Simulation summary

monoclinic (P21/c) ZrO2 with Sc on 6.25% of the cation sites and compensating vacancies on 1.56% of the O sites, clamped to the polar phase's (001) plane at -3% biaxial strain, in its own lowest orientation, one quasi-random Zr30Sc2O63 cell | r²SCAN+rVV10 | effective coordination number of Sc: 6.1 | average length of bonds to Sc: 2.100 Å | effective coordination number of Zr: 6.5 | average length of bonds to Zr: 2.111 Å | effective coordination number of O: 3.4 | average length of bonds to O: 2.110 Å